{"formula": "tetragonal Pt15HfMg4", "sg": "P4/mmm", "xc": "r²SCAN", "ρλ along the worst axis [×10⁻¹⁶ Ω m²]": 16.5}
{"formula": "monoclinic CuCoY3", "sg": "C2/m", "xc": "r²SCAN", "electronic density of states at the Fermi level N(EF) [per eV per atom]": 0.85}
{"formula": "hexagonal TaRb3F8", "sg": "P63mc", "xc": "r²SCAN", "E_f [eV per atom]": -3.38}
{"formula": "tetragonal Pt4Pd4Mo", "sg": "I4/mmm", "xc": "r²SCAN", "magnitude of the Pd quadrupole coupling constant [MHz]": 76.1, "max. NQR freq. (Pd) [MHz]": 22.3}